1. reaction IrF2* + H* → IrF* + HF* on the Ir(100) surface: optB88-vdW//rev-vdW-DF2 (remark: the same calculation in rev-vdW-DF2 missed its lab check) Ea relative to separately adsorbed reactants 0.53 eV
2. Al(CH3)2* + NiCl2* -> Al(CH3)2Cl* + NiCl* on Al-terminated Ni2Al3 (10-11): rev-vdW-DF2 (remark: this method missed its lab check; the saddle is only one stage's, and another may be higher; DFT didn't follow the whole path) Ea relative to separately adsorbed reactants 0.11 eV
3. MoCl4* + SiH3* -> MoCl3* + SiH3Cl* on Si-terminated Mo5Si3 (110): r2SCAN+rVV10//rev-vdW-DF2 (remark: the same calculation in rev-vdW-DF2 missed its lab check; a bond is so stretched that an adsorbate may be little more than its pieces; the barrier may be far too high, as the path may not begin at the reactant's lowest pose; the path may not begin at the reactant's pose) Ea relative to separately adsorbed reactants 1.35 eV
4. Ni(tmeda)Cl2* + AlH3* → Ni(tmeda)Cl* + AlH3Cl* over Al-terminated NiAl(100), tmeda: tetramethylethylenediamine: optB88-vdW//rev-vdW-DF2 (remark: the same calculation in rev-vdW-DF2 missed its lab check) Ea relative to separately adsorbed reactants 0.52 eV
5. the reaction Al(CH3)* + H* → Al* + CH4* on Rh(100): RPBE//rev-vdW-DF2 Ea relative to separately adsorbed reactants 1.50 eV
6. Al(C2H5)2* + CuI* → Al(C2H5)2I* + Cu* on Al/Cu-terminated η2-CuAl(001) (b < c < a setting): optB88-vdW//rev-vdW-DF2 (remark: the same calculation in rev-vdW-DF2 missed its lab check) Ea relative to separately adsorbed reactants 0.71 eV
7. reaction Ni(CH2CHCH2)(Cp)* + O* → Ni(Cp)* + CH2CHCH2O* on Ni(111): optB88-vdW//rev-vdW-DF2 (remark: the same calculation in rev-vdW-DF2 missed its lab check; the path may rise further; only an estimate, as no saddle converged) Ea relative to separately adsorbed reactants 0.40 eV
8. the reaction TiI4* + Al* → TiI3* + AlI* on Al-terminated Al3Ti(110) precovered with 17.1 Al per nm², 1.4 nm² cell: rev-vdW-DF2 (remark: this method missed its lab check on clean surfaces' barriers; an adsorbed state may be short-lived; it may split as it lands; the surface itself rearranges; the layer rearranges into a higher form than its reference, and a lower one may exist; only an estimate, as no saddle converged) Ea relative to separately adsorbed reactants 0.03 eV
9. step CH3OH* + Cl* → CH3O* + HCl* on Mo(110) with a preadsorbed Cl coverage of 8.9 nm⁻², 1.12 nm² surface supercell: r2SCAN+rVV10//rev-vdW-DF2 (remark: the same calculation in rev-vdW-DF2 missed its lab check on clean surfaces' barriers; the saddle has no imaginary mode on a rigid slab) Ea relative to separately adsorbed reactants 0.69 eV
10. reaction Ru(acac)3* + H* → Ru(acac)2* + Hacac* on Al-terminated RuAl(100) precovered with 11.2 H per nm², 1.61 nm² cell, Hacac: acetylacetone (enol), acac: acetylacetonate: rev-vdW-DF2 (remark: this method missed its lab check on clean surfaces' barriers; the barrier may be far too high, as the path may not begin at the reactant's lowest pose; a lower path, on which other bonds change too, may exist; only an estimate, as no saddle converged) Ea relative to separately adsorbed reactants 2.58 eV
11. step AlI3* + CuCl* → AlClI3* + Cu* on θ-CuAl2(101) terminated by Al/Cu: optB88-vdW//rev-vdW-DF2 (remark: the same calculation in rev-vdW-DF2 missed its lab check; the path's real top is probably higher; only an estimate, as no saddle converged; further bonds break past the saddle) Ea relative to separately adsorbed reactants 0.45 eV
12. reaction Ru(C2H5)Cp(CO)2* + O* → Ru(C2H5)Cp(CO)* + CO2* on Ru(10-11): r2SCAN+rVV10//rev-vdW-DF2 (remark: the same calculation in rev-vdW-DF2 missed its lab check; the saddle is only one stage's, and another may be higher; the barrier may be far too high, as the path may not begin at the reactant's lowest pose; DFT didn't follow the whole path) Ea relative to separately adsorbed reactants 1.76 eV
13. surface I-transfer reaction Al(N(CH3)2)2* + ZrI4* → Al(N(CH3)2)2I* + ZrI3* on ZrAl3(110) (D023 structure, Al-terminated): RPBE//rev-vdW-DF2 Ea relative to separately adsorbed reactants 0.60 eV
14. bimolecular surface reaction of Al(CH3)3F and WOF3 adsorbates to Al(CH3)2F and WO(CH3)F3 adsorbates on the (110) face of tungsten: optB88-vdW//rev-vdW-DF2 (remark: the same calculation in rev-vdW-DF2 missed its lab check; a pose with a barely broken bond is lower; a lower path, on which other bonds change too, may exist; further bonds break past the saddle) Ea relative to separately adsorbed reactants 1.33 eV
15. the reaction Si3H8* + Br* → SiH3SiH2SiH2* + HBr* on Si-terminated NbSi2(10-12) precovered with 6.5 Br per nm², 1.53 nm² cell: r2SCAN+rVV10//rev-vdW-DF2 (remark: the same calculation in rev-vdW-DF2 missed its lab check on clean surfaces' barriers; the surface itself rearranges; an adsorbed state may be short-lived; the layer rearranges into a higher form than its reference, and a lower one may exist; only an estimate, as no saddle converged) Ea relative to separately adsorbed reactants 2.31 eV, reverse Ea relative to isolated adsorbed products 1.88 eV
16. reaction RhF6* + H* → RhF5* + HF* on Si-terminated MnP-type RhSi(011) (axes b < a < c) precovered with 12.6 H per nm², 1.58 nm² surface supercell: rev-vdW-DF2 (remark: this method missed its lab check on clean surfaces' barriers; it may split as it lands; the layer rearranges into a higher form than its reference, and a lower one may exist; only an estimate, as no saddle converged) Ea relative to separately adsorbed reactants 1.40 eV